Simulation summary

According to PBEsol + harmonic transition-state theory on rescaled r2SCAN geometries and vibrations, diffusion of interstitial O in Ti2CN (space group I41/amd, No. 141) (in its stable configuration O displaces N and occupies its site, along [001], where diffusion is fastest, H2O and H2 partial pressures of 1 bar each, dilute limit assumed, compound formation neglected) (remark: not checked against measurements; the lowest interstitial has a host atom off its site, which may take a high barrier to reach; in the undisturbed crystal it would dissolve less, bind to vacancies much more strongly and perhaps move faster; reaching this path from the most stable site may cost more) has a log10 permeability in atoms/(m·s) at 100 °C of -46.8, a log10 permeability in atoms/(m·s) at 400 °C of -17.1 and a log10 permeability in atoms/(m·s) at 800 °C of -3.2. At the B3LYP-D4/C-PCM level, the first intermediate in the aqueous cleavage of the Ge-N bond of GeF3-NH2 (a cluster model of the oxidised surface of a nitride of Ge) by H2O2 (keeping its O-O bond) (3 further explicit waters, etchant at 1 mol/L, associative path; at this point: adduct) shows a length of the Ge–N bond to the leaving group of 1.817 Å, a new Ge–O bond length of 2.057 Å and an entering group–reaction centre–leaving group bond angle of 91 degrees. At the r2SCAN+rVV10 level, adsorbed WCl5 on the clean p(2×2)-reconstructed Si0.5Ge0.5(100) surface with buckled dimers (0.82 intact molecules per nm²) (remark: this method missed its lab check; distant slab atoms move, so it may depend on the cell's size; one random arrangement of the alloy; at best metastable, as a reacted form is lower in r2SCAN+rVV10) shows an adsorption energy (negative if bound) of -2.50 eV. At the r2SCAN+rVV10 level, a wurtzite Al0.67Sc0.33N(0001) thin-film capacitor with its top and bottom Mo(110) electrodes shorted together (8 cation planes thick, ordered alloy with zigzag chains of the rarer cation, bcc Mo strained to fit the film, single domain, with 1/3 F added for each outermost cation at its top interface, polarized away from the top interface, at the interface that the polarization points toward) (remark: not checked against measurements; an interface reacted) shows an areal density of N(film)–Mo(electrode) contacts of 1.2 per nm², a smallest interatomic separation between film-side N and electrode-side Mo of 2.65 Å, an average length of interfacial contacts between N atoms of the film and Mo atoms of the electrode of 2.65 Å, an areal density of Al(film)–Mo(electrode) contacts of 19.3 per nm², a smallest interatomic separation between film-side Al and electrode-side Mo of 2.74 Å and an average length of interfacial contacts between Al atoms of the film and Mo atoms of the electrode of 2.99 Å. At the LC-ωPBE level, a gallium dangling bond back-bonded to three arsenic atoms near the interface of HfO2 with the (110) surface of GaAs (1.0 Å into the GaAs from interface 2, the lower (110) face of GaAs against HfO2, total charge 0, reaction: Ga• + H2O → Ga-OH + H) (remark: one path at one site in one model; the dangling bond's spin starts on another atom; the released atom ends up bonded, not free; the reactants have a lower arrangement; not checked against measurements) shows an Ea (forward) of 0.56 eV and an energy change of the reaction (products minus reactants) of -0.71 eV. At the harmonic transition-state theory on RPBE//rev-vdW-DF2 level, dissociation of adsorbed Si2Cl6 into 2 adsorbed SiCl3 on the Si-terminated NbSi2(10-12) surface precovered with 13.7 Si per nm² (slab cell with a surface area of 1.53 nm²) (remark: the layer has a lower arrangement that the search missed; DFT didn't follow the whole path; may be too fast, as any rise to the separated fragments isn't counted; the reactant is unbound in this method, so this means little) shows a base-10 logarithm of the forward reaction rate constant in s⁻¹ at 200 °C of 2.6, a base-10 logarithm of the forward reaction rate constant in s⁻¹ at 300 °C of 4.3 and a base-10 logarithm of the forward reaction rate constant in s⁻¹ at 400 °C of 5.5. According to r2SCAN+rVV10, the ligand transfer F* + CCl4 → Cl* + CFCl3, which hands Cl to a top Hf atom (originally bonded to 6 F) on HfF4(100) (1.52 nm² cell) (remark: this method missed its lab check on barriers) has an energy barrier from the adsorbed state of 0.30 eV, a transition state energy with respect to the separated reactants of -0.18 eV and a reverse activation energy from an intermediate of 0.29 eV. According to binary-encounter-Bethe (BEB) theory on G0W0 levels//ωB97X-D3(BJ), gaseous In(vinyl)2 (name: divinylindium) (remark: not checked against measurements) has a total electron-impact ionization cross section at 50 eV of 14.9 Å², a total electron-impact ionization cross section at 70 eV of 15.6 Å², a total electron-impact ionization cross section at 100 eV of 15.0 Å², a total electron-impact ionization cross section at 200 eV of 11.9 Å², a total electron-impact ionization cross section at 500 eV of 7.07 Å² and a total electron-impact ionization cross section at 1000 eV of 4.32 Å². According to r2SCAN+rVV10//rev-vdW-DF2, the reaction MoCp(CO)2(NO)* → MoCp(CO)2* + NO* on Mo(321) precovered with 1.8 (Cp) per nm² (slab cell with a surface area of 1.67 nm²) (remark: the same calculation in rev-vdW-DF2 missed its lab check on clean surfaces' barriers; the saddle has no imaginary mode on a rigid slab; the clean surface's value is doubtful) has a change in transition-state energy from the clean surface, with both energies relative to the gas of 1.09 eV. At the PBEsol on HSE06 geometries level, a W-on-Hf substitution adjacent to an O interstitial (W(Hf)–O(i)) in ordered Hf0.5Zr0.5O2 (space group Pc, No. 7) (polar orthorhombic phase, Hf and Zr in alternate (001) planes, charge +1, spin 1/2, about C1 symmetry, nucleus: O with 1 W at 1.91 Å, 1 O at 1.97 Å, 1 Hf at 2.18 Å and 1 Zr at 2.46 Å, part of the defect, 1.97 Å from the atom with the most spin) (remark: this charge is never the stable one; the sign means little, as η is near 1) shows a ¹⁷O quadrupole coupling constant of 3.88 MHz. According to harmonic transition-state theory on r2SCAN+rVV10//rev-vdW-DF2, the reaction CH3CH2OH* → CH3CH2O* + H* on Ru(0001) precovered with 3.1 Me-amd per nm² (1.59 nm² cell, Me-amd: N,N'-dimethylacetamidinate) (remark: the same calculation in rev-vdW-DF2 missed its lab check on clean surfaces' barriers) has a base-10 logarithm of the forward reaction rate constant in s⁻¹ at 200 °C of 7.0, a base-10 logarithm of the forward reaction rate constant in s⁻¹ at 300 °C of 7.8, a base-10 logarithm of the forward reaction rate constant in s⁻¹ at 400 °C of 8.4 and a log10 of the backward rate constant in site⁻¹ s⁻¹ at 300 °C and unit coverages of 5.1. According to DD-RSH-CAM, a Cd-on-As substitution (CdAs) in α-arsenic(III) selenide (4e position, CN = 3 (Se), average neighbour distance 2.42 Å) (remark: a charge may not be stable; this method missed its lab check) has an ε(3+/+) − Ev of 0.22 eV and an Ec − ε(3+/+) of 1.93 eV. At the PBEsol at r2SCAN's lattice level, Al on La's site next to F on O's site in hexagonal La2O3 (space group P-3m1) (charge +1, at a 6-fold site of O, Cs symmetry, local vibrational mode: the highest of 4, mainly a stretch of O-Al) (remark: its lab check passed, but had no case like this) shows a harmonic vibrational frequency (70-site supercell, single k-point) of 652 cm^-1. At the rev-vdW-DF2 level, solid Fe(C12H28N2)Cl2 (C12H28N2 has SMILES CN(CCN(C)C(C)(C)C)C(C)(C)C) (molecular crystal, space group C2/c, 2 formula units per primitive cell) shows a mean r(Fe–Cl) of 2.244 Å, a mean r(Fe–N) of 2.183 Å, a smallest intermolecular Cl–H separation of 2.76 Å, an intermolecular d_min(H···H) of 2.24 Å, a smallest intermolecular Cl–C separation of 3.48 Å and a smallest intermolecular Fe–C separation of 4.28 Å. According to HSE06-D3(BJ)//r2SCAN+rVV10, the etch step Br2(g) → Br (on a further Ge) + Br (on the site's neighbour Ge and the site's own Ge), with the surface's Ge-Ge (the named bond) parted (the first reaction of Br2 near the Ge-Ge back bond of (*Ge)2(*GeBr)GeBr) on germanium (100) surface in the 2×1 reconstruction with one bromine atom at each end of every dimer (A_cell = 1.28 nm²) (remark: not checked against measurements) has an E_ads of the reactant (negative if bound) of -0.30 eV and a ΔE (separated reactants → product) of -0.33 eV. At the r2SCAN level, Cr impurity at the Σ5 (210)[001] symmetric tilt grain boundary in face-centered cubic Rh (solute coverage of one atom per 0.81 nm²) (remark: only its sign was checked against measurements; the host has moments that may be an artifact) shows a Rice-Wang change in cleavage work per impurity atom (negative when embrittling), impurity at its minimum-energy site on either cleaved surface of -0.11 eV and a ΔW_sep (solute at its lowest-energy fracture-surface site) of -0.02 J m-2.